optB88-vdW//rev-vdW-DF2 gives an adlayer of atomic F on Mo(321) (1.11 nm² cell) a mean formation energy per adsorbate (0.9 per nm², against F2(g)) of -4.68 eV, a mean formation energy per adsorbate (3.6 per nm², against F2(g)) of -4.68 eV, a mean formation energy per adsorbate (5.4 per nm², against F2(g)) of -4.63 eV, a mean formation energy per adsorbate (7.2 per nm², against F2(g)) of -4.47 eV, a mean formation energy per adsorbate (10.8 per nm², against F2(g)) of -4.29 eV and a mean formation energy per adsorbate (16.2 per nm², against F2(g)) of -3.97 eV.